Simulation summary

nitrided SiO2 layer on (11-20)-oriented 4H-SiC, interstitial H (charge -1; 3.5 Å into the amorphous SiO2 from the interface; nearest its centre are H at 0.0 Å, Si at 1.5 Å and O at 2.2 Å) in a stack by PBEsol on HSE06 geometries (remark: atoms' shifts narrowly missed their lab check; one small model of the interface) -> change in initial-state Si 2p binding energy caused by the defect at one atom 1.5 Å from its centre -1.94 eV, change in initial-state O 1s binding energy caused by the defect at one atom 2.2 Å from its centre -2.11 eV, change in initial-state O 1s binding energy caused by the defect at one atom 2.3 Å from its centre -2.03 eV, change in initial-state O 1s binding energy caused by the defect at one atom 2.4 Å from its centre -1.68 eV, change in initial-state O 1s binding energy caused by the defect at one atom 3.1 Å from its centre -0.64 eV, change in initial-state Si 2p binding energy caused by the defect at one atom 3.1 Å from its centre -1.24 eV
SiO2/Si(110) stack, Si dangling bond (backed by two O and one Si) with added O (charge -1; 1.8 Å into the amorphous SiO2 from the interface; nearest its centre are O at 0.8 Å, Si at 0.8 Å and O at 2.0 Å) in a stack by PBEsol on HSE06 geometries (remark: atoms' shifts narrowly missed their lab check; one small model of the interface) -> change in initial-state Si 2p binding energy caused by the defect at one atom 3.7 Å from its centre -0.08 eV, change in initial-state O 1s binding energy caused by the defect at one atom 4.0 Å from its centre -0.06 eV, change in initial-state O 1s binding energy caused by the defect at one atom 4.2 Å from its centre -0.17 eV, change in initial-state Si 2p binding energy caused by the defect at one atom 4.5 Å from its centre -0.61 eV
HfO2 with an interfacial layer of SiO2 on Si0.75Ge0.25(001) strained to match silicon, Si vacancy with added 3 H (charge +1; 2.9 Å into the Si0.75Ge0.25 from the Si0.75Ge0.25/SiO2 interface at the channel's upper face; nearest its centre are H at 1.0 Å, H at 1.2 Å and H at 1.2 Å) in a stack by PBEsol on HSE06 geometries (remark: atoms' shifts narrowly missed their lab check; one small model of the interface; the alloy is an ordered stand-in) -> change in initial-state Si 2p binding energy caused by the defect at one atom 3.9 Å from its centre 0.34 eV, change in initial-state Ge 2p binding energy caused by the defect at one atom 3.9 Å from its centre 0.09 eV, initial-state contribution to the defect-induced Si 2p binding-energy shift ΔE_B, averaged over 2 atoms at a distance of 4.0 Å from the defect center 0.06 eV, change in initial-state Ge 2p binding energy caused by the defect at one atom 4.1 Å from its centre 0.27 eV, defect-induced Si 2p XPS binding energy shift in the initial-state approximation, averaged over the 2 atoms forming the lower-valued of 2 sets located 4.1 Å from the center of the defect 0.07 eV, defect-induced chemical shift of the silicon 2p binding energy (initial state, one atom, higher-valued of 2 environments at 4.1 Å from the defect centre) 0.24 eV